Simulation summary

Within ωB97X-D3(BJ), the protolytic elimination of HCl from ScHCl₂ + H₂ to form ScH₂Cl in the gas phase is found to have a reacting Sc-Cl bond length in reactant 1 of 2.28 Å, a Sc–Cl Mayer bond order in the first reactant (reacting bond) of 1.05, a Hirshfeld charge of Sc in the first reactant of 0.71 e, a bond length r(H–H) for the reacting bond of reactant 2 of 0.76 Å and a MBO of the reacting H–H bond in reactant 2 of 1.00.